Simulation summary

| crystal | space group | system | method | result |
|---|---|---|---|---|
| LaRh3O6 | C2/m | - | r2SCAN meta-GGA | bulk modulus 140 GPa |
| Ba6Ni5O15 | R32 | temperature: 300 | r2SCAN+U | four-phonon contribution to the total scattering rate of heat-carrying phonons at 300 K (BTE, r2SCAN+U) 8.0 %; mean free path at which the normalized cumulative κ_ph reaches 0.5 at 300 K in r²SCAN+U BTE calculations 29.3 nm |
| Sb2OSe2 | C2/m | - | r2SCAN+rVV10 | lattice thermal conductivity along the most conductive direction at 300 K (BTE, r2SCAN) 4.56 W/(m K) |
| Dy2AlVO6 | P2_1/c | - | r2SCAN+U | modulus of rigidity 92 GPa; elastic modulus 242 GPa |
| Tl2HgInO4 | P4/mmm | - | r2SCAN meta-GGA | 633 nm reflectivity contrast between light polarizations 18 points; red-green coordinate a* minus yellow-blue coordinate b* 56 |
| Zn3TiSn2N6 | Pmc2_1 | - | r2SCAN meta-GGA | net magnetization 0.0 Bohr magnetons per atom |
| Tl2ICl | I-4m2 | carriers: electrons | HSE06 hybrid DFT | smallest principal electron effective mass (HSE06) 0.34 m_e; m_e* (HSE06, heaviest direction) 0.46 m_e; assured electron density-of-states effective mass (HSE06) 0.72 m_e; electron complexity factor (HSE06) 2.7; assured HSE06 conduction-band complexity factor 2.7; HSE06 minimum direct CB1–CB2 splitting near the CBM 0.48 eV |
| Ca3FeSb | Pm-3m | double counting: fixed, kelvin: 600, wavelength: 633 | r2SCAN+DMFT at 600 K with no U on the anions and a fixed double counting | E_g from paramagnetic DMFT optics 0.0 eV |
| VO2F | P63/m | - | r2SCAN meta-GGA | ε_elec from r2SCAN 3.23 |
| HfNb12O29(001) | I-4m2 | - | r2SCAN meta-GGA | surface energy 0.9 J/m² |
| ZnIn2GeN4 | Pmn21 | - | r2SCAN+rVV10 | modulus of rigidity 72 GPa; elastic modulus 188 GPa |
| InO | Pbca | - | HSE06 hybrid DFT | calculated bandgap energy 1.8 eV |